DFT results

Q: What does DFT-r2SCAN give for the (110) ScFe surface (space group Pm$\bar{3}$m)?
A: The workfunction is 3.6 eV.

Q: What does TASK give for BaZnO$_2$ (space group P3$_1$21)?
A: The calculated TASK lowest direct band gap minus fundamental band gap is 0.02 eV.